DFT results

PET-OMat-S (machine-learned potential) run on tetragonal HfIrSb (P-42m) finished: transverse speed of sound in a polycrystal = 2.227 km/s, elastic Debye temperature = 265.9 K
PET-OMat-S (machine-learned potential) run on orthorhombic Hf3NbN4 (Fmmm) finished: transverse speed of sound in a polycrystal = 3.173 km/s, elastic Debye temperature = 466.9 K
HISS run on tetragonal niobium dioxide (I4_1/amd) finished: transverse speed of sound in a polycrystal = 4.341 km/s, elastic Debye temperature = 637.4 K [measured: NbO2 (low-temperature phase (distorted rutile), I41/a): Debye temperature = 596 K (from elastic constants); NbO2 (tetragonal, I41/a): transverse speed of sound = 4.069 km/s (298 K, Hill average from single-crystal constants, ultrasonic pulse)]
MACE-MPA-0 (machine-learned potential) run on Nb4MnRu (Pmma) finished: transverse speed of sound in a polycrystal = 2.688 km/s, elastic Debye temperature = 356.1 K
DFT (PBEsol) run on monoclinic SrGe3Te4 (Pm) finished: transverse speed of sound in a polycrystal = 1.815 km/s, elastic Debye temperature = 196.8 K
r2SCAN meta-GGA run on CaFePdGe2 (I-4m2) (remark: not the ground state) finished: transverse speed of sound in a polycrystal = 2.531 km/s, elastic Debye temperature = 320.5 K
EAM (force field) run on orthorhombic NiAu2 (Cmcm) finished: transverse speed of sound in a polycrystal = 1.480 km/s, elastic Debye temperature = 201.4 K
MACE-MPA-0 (machine-learned potential) run on monoclinic CuAgAl2S2Te2 (C2), P1 order with 50% unlike pairs finished: transverse speed of sound in a polycrystal = 1.897 km/s, elastic Debye temperature = 218.1 K
r2SCAN meta-GGA run on orthorhombic ordered SrSe0.25Te0.75 (Cmmm) finished: transverse speed of sound in a polycrystal = 2.263 km/s, elastic Debye temperature = 226.0 K
PET-OMat-S (machine-learned potential) run on BaPtTeS6 (P-31c) finished: transverse speed of sound in a polycrystal = 1.884 km/s, elastic Debye temperature = 209.4 K
DFT (PBEsol) run on CrCu2ZnN (P4/mmm) finished: transverse speed of sound in a polycrystal = 3.103 km/s, elastic Debye temperature = 461.1 K
r2SCAN meta-GGA run on tetragonal MnFe8Co3Pd4 (P4mm) finished: transverse speed of sound in a polycrystal = 2.998 km/s, elastic Debye temperature = 426.2 K
SevenNet-l3i5 (machine-learned potential) run on trigonal BiInF6 (P-3) (remark: doubtful: it relaxed to a cell whose proportions differ from the given one's by over 8%) finished: transverse speed of sound in a polycrystal = 1.724 km/s, elastic Debye temperature = 210.2 K
MACE-MPA-0+D3(BJ) (machine-learned potential) run on triclinic ordered CuBS0.5Se1.5 (P1) finished: transverse speed of sound in a polycrystal = 2.633 km/s, elastic Debye temperature = 347.8 K
DFT (PBEsol) run on tetragonal ordered Y4FeIn0.5Ga2.5 (I4/mmm) finished: transverse speed of sound in a polycrystal = 2.360 km/s, elastic Debye temperature = 281.3 K
DFT (PBEsol) run on hexagonal Cr3GaC2 (P6_3/mmc) finished: transverse speed of sound in a polycrystal = 4.048 km/s, elastic Debye temperature = 621.5 K
BEEF-vdW run on tetragonal AuAg (I4_1/amd), started as Fddd finished: transverse speed of sound in a polycrystal = 1.344 km/s, elastic Debye temperature = 170.6 K
PET-OMat-S+D3(BJ) (machine-learned potential) run on orthorhombic Cu2CdSiTe4 (Ama2) finished: transverse speed of sound in a polycrystal = 1.825 km/s, elastic Debye temperature = 202.2 K
DFT (PBEsol) run on triclinic Ti2Nb4Ni9 (P-1) finished: transverse speed of sound in a polycrystal = 2.560 km/s, elastic Debye temperature = 366.4 K
DFT (PBEsol) run on orthorhombic ordered Cd0.25Zn0.75S0.5Se0.5 (Cmm2) finished: transverse speed of sound in a polycrystal = 2.298 km/s, elastic Debye temperature = 273.3 K
r2SCAN meta-GGA run on monoclinic Cs2YBiS4 (P2/m) finished: transverse speed of sound in a polycrystal = 2.290 km/s, elastic Debye temperature = 243.8 K
DFT (PBEsol) run on Cu3P2O8 (P-1) (remark: not the ground state) finished: transverse speed of sound in a polycrystal = 3.030 km/s, elastic Debye temperature = 449.7 K
r2SCAN meta-GGA run on triclinic HgGa2S2Se2 (P1) finished: transverse speed of sound in a polycrystal = 2.014 km/s, elastic Debye temperature = 229.5 K
PET-MAD-S 1.6 (machine-learned potential) run on Pt2Zn4GaSi (P-62m) finished: transverse speed of sound in a polycrystal = 2.139 km/s, elastic Debye temperature = 287.8 K